DFT results

Q: What does QSGW give for BiIrS in P213?
A: The theoretical band gap is 1.25 eV.

Q: What does r²SCAN+rVV10 give for Tm2CS in R-3m?
A: The bulk modulus is 124 GPa.

Q: What does r²SCAN+rVV10 give for Pd2Pt4Te11 in P-3m1?
A: The bulk modulus is 47 GPa.

Q: What does r²SCAN+rVV10 give for Al25Cu5S39Te in P1?
A: The energy above competing phases is 44 meV/atom.

Q: What does r²SCAN+rVV10 give for GeMg2O6Pd in R3?
A: The shear modulus is 97 GPa and the Young's modulus is 247 GPa.

Q: What does r²SCAN+rVV10 give for Na7AgTe4 in P-43m?
A: The density is 3.57 g/cm³, the energy above competing phases is 34 meV/atom and the cohesive energy is 2.71 eV/atom.

Q: What does r2SCAN meta-GGA give for Ag2O5Si2 in Pbcm?
A: The volume is 15.1 Å³ per atom.

Task: estimate the r²SCAN+rVV10 result for ClGaS2Zn in P-3m1.
Answer: formation energy -0.88 eV per atom

Task: estimate the r2SCAN meta-GGA result for B2IrMn2 in Cmmm.
Answer: density 10.84 g/cm³, energy above competing phases 28 meV/atom, cohesive energy 5.60 eV/atom and states at Fermi level 0.28 per eV per atom

Task: estimate the r2SCAN meta-GGA result for an AlGaMo(001) slab in I41/amd (remark: on (001), with the saddle 0.59 eV below the gas).
Answer: barrier to splitting gaseous H2 in r2SCAN 0 eV

Task: estimate the r2SCAN meta-GGA result for Cu2MgSiSe3S in Cm.
Answer: formation energy -0.69 eV per atom

Q: What does r2SCAN meta-GGA give for an AgAl2AuCu2Ni(110) slab in P4/nmm (no spin)?
A: The surface energy is 1.28 J/m².

Task: estimate the r²SCAN+rVV10 result for BeCdTe4Zn2 in I-42m.
Answer: formation energy -0.50 eV per atom

Q: What does r2SCAN meta-GGA give for AlGdMgO4 in Pnma?
A: The formation energy is -3.24 eV per atom.

Task: estimate the r2SCAN meta-GGA result for orthorhombic Ba2SiO4 in Pnma.
Answer: hole self-trapping energy 0.72 eV, depth of the self-trapped hole's level 1.94 eV and depth of the level of a hole self-trapped on O 1.94 eV

Task: estimate the r2SCAN meta-GGA result for BiScO4 in P2/c.
Answer: shear modulus 69 GPa and Young's modulus 180 GPa

Q: What does HSE06 hybrid DFT give for O6Tl2W in P21/c?
A: The theoretical least direct gap is 2.72 eV.

Task: estimate the r²SCAN, harmonic result for Ca5Pt3 in P63/mcm.
Answer: lowest optical phonon at Γ (negative if imaginary) by r2SCAN -20 cm⁻¹, highest phonon at Γ without the LO shift by r2SCAN 285 cm⁻¹, lowest phonon among the waves that double the cell (negative if imaginary) by r2SCAN -18 cm⁻¹, most imaginary phonon (negative, or 0 if there is none) by r2SCAN -20 cm⁻¹ and top of the phonon spectrum by r2SCAN 285 cm⁻¹

Q: What does r²SCAN+U give for Ca6Mo5O24V in P-1?
A: The bulk modulus is 79 GPa.

Q: What does DD-r²SCANH with spin-orbit coupling give for AsBiMgO6Zn in P21/m?
A: The theoretical band gap is 5.29 eV.

Q: What does r2SCAN meta-GGA give for DyCo2In in Pmma?
A: The density is 9.12 g/cm³, the energy above competing phases is 9 meV/atom and the states at Fermi level is 0.55 per eV per atom.

When In2O3 (Ia-3) is measured, the band gap is 2.6 eV.
Q: What does r2SCAN meta-GGA give for corundum-type indium(III) oxide?
A: The theoretical least direct gap is 1.84 eV.

Task: estimate the RPBE result for FeHfSb in F-43m (compare: mixture).
Answer: volume in RPBE 19.69 Å³ per atom, formation energy in RPBE -0.331 eV per atom and largest moment on an atom in RPBE 1.20 μB

Q: What does r²SCAN+U+rVV10 give for CrFO in P-3?
A: The largest atomic moment is 2.39 μB, the magnetisation is 0.00 T and the lead of parallel spins over the best other order is -27 meV per magnetic atom.